{"compound": "VSn2", "space_group": "Fddd", "method": "DFT-r2SCAN", "mean atoms-in-molecules (AIM) basin volume for V [Å^3]": 12.8, "mean atoms-in-molecules (AIM) basin volume for Sn [Å^3]": 24.7}
{"compound": "NiDyB4", "space_group": "I4/mmm", "method": "DFT-r2SCAN", "mean atoms-in-molecules (AIM) basin volume for Dy [Å^3]": 14.1, "mean atoms-in-molecules (AIM) basin volume for Ni [Å^3]": 11.2, "mean atoms-in-molecules (AIM) basin volume for B [Å^3]": 8.6}
{"compound": "LiZnPO4·H2O", "space_group": "Pna21", "method": "DFT-r2SCAN", "mean atoms-in-molecules (AIM) basin volume for Li [Å^3]": 3.0, "mean atoms-in-molecules (AIM) basin volume for Zn [Å^3]": 10.8, "mean atoms-in-molecules (AIM) basin volume for H [Å^3]": 2.3, "mean atoms-in-molecules (AIM) basin volume for P [Å^3]": 2.8, "mean atoms-in-molecules (AIM) basin volume for O [Å^3]": 17.1}
{"compound": "LiCmCl4", "space_group": "I41/a", "method": "DFT-r2SCAN", "mean atoms-in-molecules (AIM) basin volume for Li [Å^3]": 3.8, "average QTAIM atomic volume of Cm [Å^3]": 18.6, "mean atoms-in-molecules (AIM) basin volume for Cl [Å^3]": 29.7}
{"compound": "SnZnPd6Ba2", "space_group": "C2/m", "method": "DFT-r2SCAN", "mean atoms-in-molecules (AIM) basin volume for Ba [Å^3]": 26.9, "mean atoms-in-molecules (AIM) basin volume for Pd [Å^3]": 22.6, "mean atoms-in-molecules (AIM) basin volume for Zn [Å^3]": 15.9, "mean atoms-in-molecules (AIM) basin volume for Sn [Å^3]": 22.5}
{"compound": "WFeZn2O6", "space_group": "P2_1/c", "method": "r2SCAN+U", "mean atoms-in-molecules (AIM) basin volume for Zn [Å^3]": 9.3, "mean atoms-in-molecules (AIM) basin volume for Fe [Å^3]": 9.7, "mean atoms-in-molecules (AIM) basin volume for W [Å^3]": 8.4, "mean atoms-in-molecules (AIM) basin volume for O [Å^3]": 11.6}
{"compound": "Y2(CN2)3 (yttrium carbodiimide)", "space_group": "C2/m", "method": "DFT-r2SCAN", "mean atoms-in-molecules (AIM) basin volume for Y [Å^3]": 13.2, "mean atoms-in-molecules (AIM) basin volume for C [Å^3]": 5.8, "mean atoms-in-molecules (AIM) basin volume for N [Å^3]": 16.1}
{"compound": "EuCs2Br2Cl2", "space_group": "I4/mmm", "method": "r2SCAN+rVV10", "mean atoms-in-molecules (AIM) basin volume for Cs [Å^3]": 40.9, "mean atoms-in-molecules (AIM) basin volume for Eu [Å^3]": 19.5, "mean atoms-in-molecules (AIM) basin volume for Br [Å^3]": 48.0, "mean atoms-in-molecules (AIM) basin volume for Cl [Å^3]": 33.5}
{"compound": "NbK3Se4", "space_group": "Pnma", "method": "r2SCAN+rVV10", "mean atoms-in-molecules (AIM) basin volume for K [Å^3]": 22.6, "mean atoms-in-molecules (AIM) basin volume for Nb [Å^3]": 15.8, "mean atoms-in-molecules (AIM) basin volume for Se [Å^3]": 42.9}
{"compound": "Na3HoI6", "space_group": "C2", "method": "r2SCAN+rVV10", "mean atoms-in-molecules (AIM) basin volume for Na [Å^3]": 10.0, "mean atoms-in-molecules (AIM) basin volume for Ho [Å^3]": 16.8, "mean atoms-in-molecules (AIM) basin volume for I [Å^3]": 53.5}
{"compound": "Pt3GaB", "space_group": "R32", "method": "DFT-r2SCAN", "mean atoms-in-molecules (AIM) basin volume for Pt [Å^3]": 18.2, "mean atoms-in-molecules (AIM) basin volume for Ga [Å^3]": 12.6, "mean atoms-in-molecules (AIM) basin volume for B [Å^3]": 6.0}
{"compound": "TiHf3N2", "space_group": "Amm2", "method": "DFT-r2SCAN", "mean atoms-in-molecules (AIM) basin volume for Hf [Å^3]": 17.3, "mean atoms-in-molecules (AIM) basin volume for Ti [Å^3]": 12.0, "mean atoms-in-molecules (AIM) basin volume for N [Å^3]": 11.9}
{"compound": "RuRhO4", "space_group": "Cmmm", "method": "DFT-r2SCAN", "mean atoms-in-molecules (AIM) basin volume for Rh [Å^3]": 11.0, "mean atoms-in-molecules (AIM) basin volume for Ru [Å^3]": 10.3, "mean atoms-in-molecules (AIM) basin volume for O [Å^3]": 10.3}
{"compound": "Ni2Mn3Fe(PO4)6", "space_group": "P1", "method": "r2SCAN+U", "mean atoms-in-molecules (AIM) basin volume for Ni [Å^3]": 10.2, "mean atoms-in-molecules (AIM) basin volume for Mn [Å^3]": 6.9, "mean atoms-in-molecules (AIM) basin volume for Fe [Å^3]": 7.4, "mean atoms-in-molecules (AIM) basin volume for P [Å^3]": 2.8, "mean atoms-in-molecules (AIM) basin volume for O [Å^3]": 14.5}
{"compound": "Mo5V6Ti", "space_group": "Cmmm", "method": "DFT-r2SCAN", "mean atoms-in-molecules (AIM) basin volume for Ti [Å^3]": 10.8, "mean atoms-in-molecules (AIM) basin volume for V [Å^3]": 11.4, "mean atoms-in-molecules (AIM) basin volume for Mo [Å^3]": 18.7}
{"compound": "Sr2Ag6ZnIn", "space_group": "C2/m", "method": "DFT-r2SCAN", "mean atoms-in-molecules (AIM) basin volume for Sr [Å^3]": 21.9, "mean atoms-in-molecules (AIM) basin volume for Ag [Å^3]": 25.9, "mean atoms-in-molecules (AIM) basin volume for Zn [Å^3]": 19.1, "mean atoms-in-molecules (AIM) basin volume for In [Å^3]": 28.0}